formula  symmetry  system  method  remark  result
Ti5NbC2As2  Amm2  -  PBEsol+DMFT  -  highest long-lived on-site d-electron moment in the paramagnetic (PM) phase 0.078 Bohr magnetons; max. instantaneous d moment 1.698 Bohr magnetons; quasiparticle mass enhancement 1/Z 1.136
BaSrMn2O5  P4/mmm  Ni at the Mn position (Ni_{Mn}), 1 in every 8 substituted  r2SCAN+rVV10  not the ground state  DOS near EF (about ±0.4 eV) 0.161 states/eV per atom; near-EF spin polarization 86.30 %; total spin moment per cell 29 Bohr magnetons; maximum local spin moment 3.438 Bohr magnetons
Ba2Pt8As  Cm  -  DFT (PBEsol)  -  DOS near EF (about ±0.4 eV) 0.520 states/eV per atom
Al5As3Sb2 (11-20) surface  R3m  6.2 Å slab  HSE06 hybrid DFT  -  specific surface energy 0.71 J/m^2